Calculated properties

With r2SCAN+rVV10, we obtain for a top Pd atom (originally bonded to 4 Cl) carrying 1 H (the surface has 1 Cl fewer) on α-PdCl$_{2}$(110) (1.55 nm^2 surface supercell) a net Bader charge on the Pd atom of 0.60 e, a displacement of the Pd atom away from the surface of -0.05 Å, a bond length from the Pd atom to its nearest bonded surface atom of 2.24 Å and a residual coordination number of the Pd atom to the surface of 3.